Ti2Cl3Br3 (Amm2), -1.5% biaxial strain in the (010) plane
functional: rev-vdW-DF2
reflectance at 589 nm: 16.91 %
refractive index at 589 nm: 2.381
extinction coefficient at 589 nm: 0.176
refractive index at 193 nm: 1.652
extinction coefficient at 193 nm: 1.228

IrSe2 (Pa-3)
functional: r2SCAN
density: 10.49 g/cm³
mean distance to the nearest neighbour: 2.499 Å
lattice constant a: 6.051 Å
mean distance from the Se site to its 3 nearest neighbours: 2.499 Å

TbRu2GeC (Cmcm)
functional: PET-OMat-S (machine-learned potential)
volume: 15.8 Å³ per atom

Cd2ZnS2Se (Cmc21)
functional: MS0
calculated band gap: 1.68 eV